Calculated properties

## β-Si₃N₄(0001) with NH₂ and NH coverages of 6.0 and 6.0 nm⁻², band of the skeletal bend at C bonded to three C and Ru (the higher in wavenumber of 2 such; one mode per cell) at the reacting site after the step N-H* + Ru(EtCp)(dmpd) → N-Ru(EtCp)* + Hdmpd (dmpd = 2,4-dimethylpentadienyl), 1.5 nm² cell
rev-vdW-DF2 results
remark: not checked against measurements; the product may have lower forms
infrared intensity (per cell, field normal to the surface): 1.7 km/mol

## amorphous InGaZnO4 with 6.9 OH per nm², band of the O-H stretch of OH bonded to Ga (one mode per cell) at the reacting site before the step O-H* + O-ZnEt* → (O)2Zn* + C2H6 (earlier: ZnEt2 binds at O-H and loses Et as C2H6), 1.2 nm² cell
r2SCAN+rVV10 results
remark: not checked against measurements; one small patch, and a learned potential made the glass
infrared intensity (per cell, field normal to the surface): 6.7 km/mol

## Si₀.₅Ge₀.₅(100), with OH on each dimer's Si and H on its Ge, on alternate sides of the row, band of the bend of GeH bonded to three Si (2 modes per cell) at the reacting site before the step O-H* + HfCl4 → O-HfCl3* + HCl, 1.2 nm² cell
DFT-PBEsol results
remark: not checked against measurements; one random arrangement of the alloy; rough, from few k-points
infrared intensity (per cell, summed over both in-plane directions): 710 km/mol

## (101) surface of α-cristobalite SiO₂ with 4.9 Q³ silanols/nm², band of the scissor of CH2 bonded to two C (one mode per cell) at the reacting site before the step O-Ru(EtCp)* + N2H4 → O-Ru(NHNH2)* + EtCpH (earlier: Ru(EtCp)(dmpd) binds at O-H and loses dmpd as Hdmpd; dmpd = 2,4-dimethylpentadienyl), 1.6 nm² cell
r2SCAN+rVV10 results
remark: not checked against measurements
infrared intensity (per cell, field normal to the surface): 2.0 km/mol